Simulation summary

At the r2SCAN+U shifted to the HSE06 gap level, rhombohedral ScNi2BiO6 (R3, no. 146) shows a refractive index at 589 nm (across c) of 2.40 and a refractive index at 589 nm (along c) of 2.31. According to r²SCAN, YScNi2Si4 (Amm2) has a colour CIELAB (L*) of 76, a colour CIELAB (a*) of -2, a colour CIELAB (b*) of 2 and a colour CIELAB (C*) of 2. At the r²SCAN level, cubic GaCuMgLa (F-43m, no. 216) shows an electrons per atom (filled shells, La 5d) of 2.8, a band centre from the Fermi level (filled shells, La 5d) of -2.26 eV, an electrons per atom (filled shells, La 4f) of 0.2, a band centre from the Fermi level (filled shells, La 4f) of -1.48 eV, an electrons per atom (filled shells, Cu 3d) of 9.7 and a band centre from the Fermi level (filled shells, Cu 3d) of -2.85 eV. At the r2SCAN+rVV10 level, triclinic TlKGeTe3 (P-1, no. 2) shows a volume of 35.4 Å³/atom.